Crystal & Space group & System & Method & Average outward breathing displacement of the defect's nearest neighbours [Å] & Largest displacement of a host atom [Å] \\
\hline
LiC & Immm & neutral Li vacancy, under -1.2% of biaxial strain in the (001) plane, 32-atom cell & DFT-PBEsol & 0.100 & 0.292 \\
LaYAl2O6 & R32 & neutral V_O (6-fold site), calculated in a cell of 40 atoms & DFT-PBE & 0.001 & 0.260 \\